Computed values

## ordered Hf0.5Zr0.5O2 in P-4m2, biaxial ε_∥ = +2.4%, (001) plane
HSE06+D3(BJ) results
calculated smallest direct gap: 5.572 eV

## wurtzite MgTe in P63mc, +2.4% biaxial strain in the (11-20) plane
RPBE results
calculated smallest direct gap: 2.267 eV
measured: unstrained MgTe (β, wurtzite, P63mc): band gap = 3.49 eV (direct)

## GeSi3 in P3m1, +2% biaxial strain in the (10-10) plane
GW (G0W0@PBE) results
calculated smallest direct gap: 1.169 eV

## In3Sc2YN6 in P3m1
HSE06 results
calculated smallest direct gap: 2.624 eV

## 4H-tin disulfide in P63mc, biaxial ε_∥ = +1.6%, (0001) plane
GW (G0W0@PBE) results
calculated smallest direct gap: 2.190 eV
measured: unstrained SnS2 (CdI2 type (C6), P-3m1): smallest direct gap = 2.88 eV (direct transition, optical absorption)

## ordered In0.6Al0.4Sb in Imm2
r²SCAN+rVV10 results
calculated smallest direct gap: 0.676 eV

## SnPbK2O3 in C2, biaxial ε_∥ = +1%, (001) plane
LAK results
calculated smallest direct gap: 1.539 eV

## HfMg2SiO6 in R3
PBEsol results
calculated smallest direct gap: 4.947 eV